DFT results

| Crystal | Space group | Case | Functional | m<sub>e</sub>* [m_0] |
|---|---|---|---|---|
| MgHgSe<sub>2</sub> | Pm, no. 6 | - | LDA | 0.07 |
| InAl<sub>3</sub>As<sub>4</sub> | P-43m, no. 215 | - | PBEsol | 0.08 |
| SnGeO<sub>4</sub> | Pnc2, no. 30 | (001)-plane biaxial strain: +3%, cell clamped out of plane | rev-vdW-DF2 | 0.13 |
| In<sub>2</sub>GaN<sub>3</sub> | I4/mmm, no. 139 | lattice parameters set to Sc<sub>2</sub>GaN<sub>3</sub> values | WC | 0.26 |